First-principles data

formula & space group & functional & result \\
\hline
V$_3$Cr$_2$Ga$_2$ & C2/m & r2SCAN & nearest neighbours (V–Cr) 2.48 Å; nearest neighbours (V–V) 2.59 Å; nearest neighbours (V–Ga) 2.60 Å \\
Na2PbTcF8 & P2/m & r2SCAN & nearest neighbours (Tc–F) 1.94 Å; nearest neighbours (Na–F) 2.29 Å; nearest neighbours (Pb–F) 2.40 Å \\
LaMnF7 & P21/c & r2SCAN+U & nearest neighbours (Mn–F) 1.80 Å; nearest neighbours (La–F) 2.31 Å \\
Zr$_5$CoPt$_2$ & Pbam & r2SCAN & nearest neighbours (Zr–Co) 2.44 Å; nearest neighbours (Zr–Pt) 2.74 Å \\
CeCuIn & P$\bar{6}$2m & r2SCAN & nearest neighbours (Cu–In) 2.81 Å; nearest neighbours (Ce–Cu) 3.09 Å \\
Pd8AuAl2 & C2/m & r2SCAN & nearest neighbours (Pd–Al) 2.53 Å; nearest neighbours (Pd–Au) 2.66 Å \\
C$_{13}$H$_{17}$NO$_2$S & P$\bar{1}$ & r2SCAN+rVV10 & nearest neighbours (C–H) 1.08 Å; nearest neighbours (C–O) 1.23 Å; nearest neighbours (C–N) 1.29 Å; nearest neighbours (C–C) 1.39 Å; nearest neighbours (C–S) 1.74 Å \\
KAg$_2$YCl$_6$ & R3 & r2SCAN+rVV10 & nearest neighbours (Y–Cl) 2.65 Å; nearest neighbours (Ag–Cl) 2.69 Å; nearest neighbours (K–Cl) 3.00 Å \\
Ca$_2$SiO$_4$ & C2/c & r2SCAN & nearest neighbours (Si–O) 1.60 Å; nearest neighbours (Ca–O) 2.20 Å \\
Cu$_2$HgF$_8$ & P4/mcc & r2SCAN & nearest neighbours (Cu–F) 1.76 Å; nearest neighbours (Hg–F) 2.36 Å \\
Hf2Nb2Zn & I4/mmm & r2SCAN & nearest neighbours (Nb–Nb) 2.80 Å; nearest neighbours (Hf–Zn) 2.90 Å \\
C$_{14}$H$_{14}$N$_4$O$_4$ & P$\bar{1}$ & r2SCAN+rVV10 & nearest neighbours (H–O) 1.04 Å; nearest neighbours (C–H) 1.08 Å; nearest neighbours (C–O) 1.22 Å; nearest neighbours (N–N) 1.25 Å; nearest neighbours (C–N) 1.33 Å; nearest neighbours (C–C) 1.38 Å \\